Simulation summary

transition-state theory on optB88-vdW//r²SCAN+rVV10 (no better than guessing on published processes) run on clean Ru(0001) vs. amorphous SiO2 with 4.1 OH/nm², initial uptake of (2,4-dimethylpentadienyl)(ethylcyclopentadienyl)ruthenium after the inhibitor acetic acid (100 Pa; a layer with a one-molecule gap in each cell wherever it stays), precursor pressure at the surface 10 Pa (remark: r2SCAN+rVV10 missed its lab check on sticking probabilities; first steps on ideal surfaces, not a film's selectivity; one patch of a glass that a learned potential made; the slab has a lower form; this approach missed its lab check on selectivity; uptake on Ru(0001) is rough; uptake on SiO2 may be too low) finished: log10 of the relative uptake rate on Ru(0001) versus SiO2 at 150 °C = -7.4